Calculated properties

compound, symmetry, system, experiment, method, remark, result
β-silicon nitride, -, +1% biaxial strain in the (10-10) plane, unstrained Si3N4 (amorphous): band gap 5.0 eV (stoichiometric), HSE06@PBE, -, calculated band-gap energy 5.5 eV
niobium titanium tungsten silicide NbTiWSi6, "P2, monoclinic", -, -, PET-OMAD-S (machine-learned potential), -, average volume per atom 14 Å³ per atom
spinel Cr2CuSe4, -, -, -, SCAN, doubtful: it includes the strain energy of another functional's geometry, formation energy from the elements -0.7 eV atom⁻¹
Ge2Sb2SeTe4, "Cm, monoclinic", -1.5% biaxial strain in the (010) plane, -, MACE-MPA-0 (machine-learned potential), -, average volume per atom 31 Å³ per atom